Formula & System & Theory & Remark & Result \\
\hline
reaction Ru(CH2CHCHCH2)(PhEt)* → Ru(CH2CHCHCH2)* + PhEt* on Ru(0001) precovered with 7.5 NH per nm² & 1.59 nm² cell, PhEt: ethylbenzene & optB88-vdW//rev-vdW-DF2 & the same calculation in rev-vdW-DF2 missed its lab check on clean surfaces' barriers; the layer has a lower arrangement that the search missed; the saddle has no imaginary mode on a rigid slab & energy of the transition state relative to the gas-phase reactant -1.49 eV; energy of the transition state less that on the clean surface, both relative to the gas 1.66 eV \\
reaction Rh(C2H4)2(acac)* → Rh(CH3C(O)CHC(CH2)O)(C2H4)2* + H* on Rh(211) precovered with 1.7 acac per nm² & 1.78 nm² cell, acac: acetylacetonate & RPBE//rev-vdW-DF2 & any barrier to entering the layer is left out & energy of the transition state relative to the gas-phase reactant 2.71 eV \\
the reaction CH3CH(CH3)OH* → CH3CH(CH2)OH* + H* on Mo(110) precovered with 2.3 (Cp) per nm² & 1.75 nm² cell & optB88-vdW//rev-vdW-DF2 & the same calculation in rev-vdW-DF2 missed its lab check on clean surfaces' barriers; any barrier to entering the layer is left out & energy of the transition state relative to the gas-phase reactant -0.08 eV \\
the reaction IrH(PF3)4* → Ir(PF3)4* + H* on Ir(111) precovered with 3.7 N per nm² & 1.61 nm² cell & r²SCAN+rVV10//rev-vdW-DF2 & the same calculation in rev-vdW-DF2 missed its lab check on clean surfaces' barriers; the barrier may be too low, as DFT didn't follow the whole path; any barrier to entering the layer is left out & energy of the transition state relative to the gas-phase reactant -0.67 eV \\